* Pt$_2$GeSi (Pmc2$_1$, no. 26): MACE-MPA-0 (machine-learned potential) lowest optical-branch frequency at the BZ center (negative for an imaginary mode) 16.63 cm^-1
* FePt$_2$Co (R$\bar{3}$m, no. 166): PET-OMat-S (machine-learned potential) (remark: without LO-TO splitting) top zone-centre optical mode 244 cm^-1
* Ga4TeSeS2 (Fmm2), -1% [001] uniaxial strain: r2SCAN meta-GGA first-shell S bond distance (max.) 2.305 Å, avg. transverse strain ε$_T$ 0.152 %
* KBSi2O6 (P212121), -1.5% uniaxial strain along [001]: DFT (PBEsol) effective mass of electrons 0.52 m_0